Calculated properties

HSE06-D3(BJ)//r²SCAN+rVV10 gives the etch step (*O)2SiF2 + H(g) → (*O)SiHF2 + *O• (H• breaking the Si-O back bond, from the Si side; once the site has reacted with 1 HF) on a-SiO2 (4.1 OH/nm²) (Si–F = 1.57/1.58 Å and Si–O = 1.60/1.61 Å for one Si of the site before scission of its 1.61 Å bond, 1.45 nm² supercell) (remark: not checked against measurements; one patch of a glass that a learned potential made; one site of one small amorphous model; the surface is metastable, as it has a lower form) an adsorption energy before reaction (negative if bound) of -0.03 eV and a reaction energy (from the separated reactants to the product, at the best site found) of 1.63 eV.
HSE06-D3(BJ)//r²SCAN+rVV10 predicts that the reaction Si-H* + Cu(dmap)2 → Si-Cu(dmap)* + Hdmap (ligand exchange on a hydrogen-ended surface; dmap = 1-dimethylamino-2-propoxo) on H-passivated Si(100)-(2×1), each dimer atom bonded to one H (periodic surface cell, 1.18 nm²) (remark: not checked against measurements) has an adsorption energy before reaction (negative if bound) of -0.83 eV, a reaction energy (from the separated reactants to the separated products) of 0.25 eV, a reaction energy (from the separated reactants to the separated products, at the best site found) of -0.06 eV, a reaction energy (from the separated reactants to the adsorbed products, before desorption) of -0.86 eV and a desorption energy of the gaseous product of 1.12 eV.